Computed values

Task: estimate the r²SCAN+rVV10 result for Bi2OS2 [Ibam].
Answer: stiffness matrix element C11 103 GPa, stiffness matrix element C12 25.4 GPa, stiffness matrix element C13 44.8 GPa, stiffness matrix element C22 86.6 GPa, stiffness matrix element C23 3.2 GPa and stiffness matrix element C33 139 GPa

Task: estimate the DFT-r2SCAN result for intermetallic W2CoIr [P4/mmm].
Answer: logarithmic derivative of the magnetic moment with respect to volume 5.38 and bulk modulus 297 GPa

Q: What does DFT-r2SCAN give for NaBi(SO4)2 [P21/m]?
A: The energy above the ground-state hull is 0.0 meV per atom, the atomization energy per atom is 4.31 eV/atom, the density is 4.44 g/cm3 and the formation enthalpy with spin-orbit coupling is -1.593 eV/atom.

Q: What does DFT-r2SCAN give for the Mössbauer hyperfine parameters of 193Ir in lanthanum iridium copper arsenide (La2Ir3CuAs4) [P-4m2]?
A: The mean isomer shift δ with respect to metallic iridium is -0.18 mm/s.

Task: estimate the DFT-r2SCAN result for barium ruthenium carbide (BaRu2C2) [Fddd].
Answer: Ba 5p PDOS per atom integrated over occupied states 5.9, Ba 5p-band center vs. EF (occupied states) -13.33 eV, Ru 4d PDOS per atom integrated over occupied states 7.2, Ru 4d-band center vs. EF (occupied states) -3.24 eV, C 2p PDOS per atom integrated over occupied states 3.2 and C 2p-band center vs. EF (occupied states) -4.56 eV

Task: estimate the DFT-r2SCAN result for strontium indium vanadium oxide (Sr2InVO6) [Fm-3m].
Answer: Pugh's ductility index (B/G) 2.02, speed of longitudinal sound waves 6.95 km/s, speed of sound (transverse waves) 3.80 km/s, mean acoustic wave velocity 4.24 km/s, θD 542 K and minimal lattice thermal conductivity (k_min) 1.5 W/(m·K)

Q: What does r²SCAN+rVV10 shifted to the HSE06 gap give for cesium potassium magnesium bromide (CsK2MgBr5) [Immm]?
A: The long-wavelength refractive index is 1.69, the ε∞ is 2.85, the refractive index at a wavelength of 589 nm is 1.72, the long-wavelength birefringence is 0.006, the double refraction for 589 nm light is 0.006 and the Vd is 37.

Task: estimate the DFT-r2SCAN result for hafnium zirconium silicide (HfZr5Si4) [P4/m].
Answer: Si–Si nearest-neighbor distance 2.46 Å, minimum Zr–Si interatomic distance 2.76 Å and minimum Hf–Si interatomic distance 2.80 Å